DFT results

Calculations on the etch step (*O)3SiF + CH2F2(g) → (*O)2SiF2 + *OCH2F (CH2F2 breaking the Si-O back bond) on OH-terminated amorphous SiO2 (4.1 OH nm⁻²) (at the Si that starts bonded to F at 1.58, O at 1.60, O at 1.61 and O at 1.63 Å, whose 1.63 Å bond breaks, 1.45 nm² cell) with r2SCAN+rVV10 (remark: one patch of a glass that a learned potential made; one site of one small amorphous model; the reference surface relaxed to a lower form; the surface is metastable, as it has a lower form) yield a Si-F distance at the transition state (a bond that the reaction forms) of 1.71 Å, a O-C distance at the transition state (a bond that the reaction forms) of 2.30 Å, a scissile F–C bond length in the transition structure of 2.40 angstrom, a scissile Si–O bond length in the transition structure of 1.73 angstrom and a lower bound on the imaginary frequency of the transition state of 239 cm-1.
With r2SCAN+rVV10, we obtain for the etch step (*Si)(*SiH)SiF2 + HF(g) → (*Si)SiF3 + *SiH2 (HF breaking the Si-Si chain bond; once the site has reacted with 1 HF) on Si(110) with a single hydrogen atom chemisorbed on each first-layer silicon atom (1.25 nm² cell) a Si-F distance at the transition state (a bond that the reaction forms) of 1.91 Å, a Si-H distance at the transition state (a bond that the reaction forms) of 1.83 Å, a scissile F–H bond length in the transition structure of 1.14 angstrom, a scissile Si–Si bond length in the transition-state geometry of 2.68 angstrom and a lower bound on the imaginary frequency of the transition state of 850 cm-1.